First-principles data

hybrid DFT (HSE06) run on triclinic Cu2Se3SiTeZn in P1 finished: atomic volume = 22.8 Å^3/atom
DFT (r2SCAN) run on tetragonal CORb in I4/mmm finished: atomic volume = 18.7 Å^3/atom